Simulation summary

Calculations on a near-interface V_O–Cl defect in the o-HfO2(100)/a-SiO2 stack (0.7 Å into the orthorhombic HfO2 from interface 1) with TASK (remark: one site in one model; shallow levels aren't counted) yield a most stable charge state for EF at the valence band maximum of orthorhombic HfO2 of 1 e and a stable charge state with the Fermi level at the CBM of orthorhombic HfO2 of -1 e.

Calculations on V_O near the orthorhombic HfO2(100)/amorphous Al2O3 interface (2.8 Å into the orthorhombic HfO2 from interface 2, at a site bonded to 4 Hf) with HSE06 hybrid DFT (remark: one site in one model; shallow levels aren't counted; a nearby site is lower; a lower state of another sort isn't counted) yield a most stable charge state for EF at the valence band maximum of orthorhombic HfO2 of 2 e and a stable charge state with the Fermi level at the CBM of orthorhombic HfO2 of -2 e.